{"compound": "Sr2TiHfO6", "space_group": "I4/m", "method": "SevenNet-l3i5 (machine-learned potential)", "lowest optical phonon at the zone centre (negative if imaginary) [cm⁻¹]": -42.56}
{"compound": "Fe3Co3PtNi5", "space_group": "Pm", "method": "EAM (force field)", "lowest optical phonon at the zone centre (negative if imaginary) [cm⁻¹]": 64.38}
{"compound": "HfAl2", "space_group": "Fd-3m", "method": "PET-OMat-S (machine-learned potential)", "lowest optical phonon at the zone centre (negative if imaginary) [cm⁻¹]": 109.5}
{"compound": "GdCuInO4", "space_group": "I4mm", "method": "MACE-MPA-0 (machine-learned potential)", "lowest optical phonon at the zone centre (negative if imaginary) [cm⁻¹]": -73.45}
{"compound": "TiVCr2C2", "space_group": "P4mm", "method": "SevenNet-0 (machine-learned potential)", "lowest optical phonon at the zone centre (negative if imaginary) [cm⁻¹]": 101.6}
{"compound": "Hf3ZrO8", "space_group": "P1", "method": "MACE-MPA-0 (machine-learned potential)", "lowest optical phonon at the zone centre (negative if imaginary) [cm⁻¹]": 109.8}
{"compound": "Hf3MoN4", "space_group": "Imm2", "method": "PET-OMat-S (machine-learned potential)", "lowest optical phonon at the zone centre (negative if imaginary) [cm⁻¹]": 114.5}
{"compound": "TaNbN2", "space_group": "P-6m2", "method": "DFT-PBEsol", "lowest optical phonon at the zone centre (negative if imaginary) [cm⁻¹]": 151.4}
{"compound": "Ca3TiO5", "space_group": "I4/mcm", "method": "MACE-MPA-0 (machine-learned potential)", "lowest optical phonon at the zone centre (negative if imaginary) [cm⁻¹]": -156.3}
{"compound": "KPb2PCl2", "space_group": "P-6m2", "system": "at 2 GPa", "method": "PBE+D3(BJ)", "lowest optical phonon at the zone centre (negative if imaginary) [cm⁻¹]": 49.62}
{"compound": "Pb3CdSSe3", "space_group": "R3m", "method": "DFT-PBE", "lowest optical phonon at the zone centre (negative if imaginary) [cm⁻¹]": 38.95}
{"compound": "CsCl-type CuZr", "system": "(111) biaxial strain, ε = +1.5%", "method": "DFT (LDA)", "lowest optical phonon at the zone centre (negative if imaginary) [cm⁻¹]": 150.0}
{"compound": "Na2ReCl6", "space_group": "Fm-3m", "method": "PET-OMat-S (machine-learned potential)", "lowest optical phonon at the zone centre (negative if imaginary) [cm⁻¹]": -76.50}
{"compound": "GaAlO3", "space_group": "R-3", "system": "(0001) biaxial strain, ε = +0.8%", "method": "DFT-PBE", "lowest optical phonon at the zone centre (negative if imaginary) [cm⁻¹]": 165.1}
{"compound": "BaSiN2", "space_group": "R3m", "system": "on the lattice of PbSiN2", "method": "PBE+D3(BJ)", "lowest optical phonon at the zone centre (negative if imaginary) [cm⁻¹]": 103.7}
{"compound": "CdCl2-type NiCl2", "space_group": "R-3m", "system": "(0001) biaxial strain, ε = -3%", "method": "vdW-DF-C09", "lowest optical phonon at the zone centre (negative if imaginary) [cm⁻¹]": 181.0}
{"compound": "Pb2BiTaO6", "space_group": "P4/mmm", "method": "BLYP", "lowest optical phonon at the zone centre (negative if imaginary) [cm⁻¹]": -275.6}
{"compound": "FeNiP2Br2", "space_group": "Pm", "method": "PET-OMat-S (machine-learned potential)", "lowest optical phonon at the zone centre (negative if imaginary) [cm⁻¹]": 93.12}
{"compound": "trigonal BaSi2", "space_group": "P-3m1", "system": "+4.5% shear strain between [11-20] and [0001]", "method": "DFT-PBE", "lowest optical phonon at the zone centre (negative if imaginary) [cm⁻¹]": 118.2}
{"compound": "Ca2ZrPbO6", "space_group": "P4/mmm", "method": "SevenNet-l3i5 (machine-learned potential)", "lowest optical phonon at the zone centre (negative if imaginary) [cm⁻¹]": -173.5}
{"compound": "In2SeS", "space_group": "P6_3mc", "method": "PBE+D3(BJ)", "lowest optical phonon at the zone centre (negative if imaginary) [cm⁻¹]": 19.75}
{"compound": "Ta3SbN4O4", "space_group": "Cm", "method": "CHGNet 0.3.0 (machine-learned potential)", "lowest optical phonon at the zone centre (negative if imaginary) [cm⁻¹]": 58.03}
{"compound": "SiGe", "space_group": "R-3m", "system": "(0001) biaxial strain, ε = -0.5%", "method": "GFN1-xTB (tight binding)", "lowest optical phonon at the zone centre (negative if imaginary) [cm⁻¹]": 64.38}
{"compound": "MgHg4Se2Te3", "space_group": "I-4m2", "method": "PET-MAD-S 1.6 (machine-learned potential)", "lowest optical phonon at the zone centre (negative if imaginary) [cm⁻¹]": 17.87}
{"compound": "Ti2Ag", "space_group": "I4/mmm", "method": "EAM (force field)", "lowest optical phonon at the zone centre (negative if imaginary) [cm⁻¹]": 111.7}
{"compound": "orthorhombic SiSe2", "system": "(100) plane strained biaxially by +3%, remaining dimensions unchanged", "method": "PET-OMat-S+D3(BJ) (machine-learned potential)", "lowest optical phonon at the zone centre (negative if imaginary) [cm⁻¹]": 21.77}
{"compound": "CoAg", "space_group": "P-6m2", "method": "DFT-PBE", "lowest optical phonon at the zone centre (negative if imaginary) [cm⁻¹]": 88.15}
{"compound": "GaAl2Sb3", "space_group": "Imm2", "method": "DFT (LDA)", "lowest optical phonon at the zone centre (negative if imaginary) [cm⁻¹]": 59.48}
{"compound": "beta1-Ni3Si", "system": "(001) biaxial strain, ε = +2%", "method": "AM05", "lowest optical phonon at the zone centre (negative if imaginary) [cm⁻¹]": 190.4}
{"compound": "InPO4", "space_group": "P3121", "method": "MACE-MPA-0 (machine-learned potential)", "lowest optical phonon at the zone centre (negative if imaginary) [cm⁻¹]": 35.89}
{"compound": "MgZnSe2", "space_group": "R3m", "method": "DFT-PBEsol", "lowest optical phonon at the zone centre (negative if imaginary) [cm⁻¹]": 50.76}
{"compound": "Ta3SiGe4", "space_group": "P-43m", "method": "PET-OMat-S (machine-learned potential)", "lowest optical phonon at the zone centre (negative if imaginary) [cm⁻¹]": -61.15}